Calculated properties

the study of doping limits (r2SCAN, against HSE06's band edges) run on stannite-type CuZn₂GaS₄ finished: n-type doping limit below the conduction band minimum = 0.84 eV, p-type doping limit relative to the valence band maximum = 0.37 eV, lesser of the p-type doping limit above EV and the n-type doping limit below EC = 0.37 eV
the study of doping limits (r2SCAN+rVV10, against HSE06's band edges) run on SiBr₂Cl₂ in C2/c finished: n-type doping limit below the conduction band minimum = 0.30 eV, p-type doping limit relative to the valence band maximum = -0.29 eV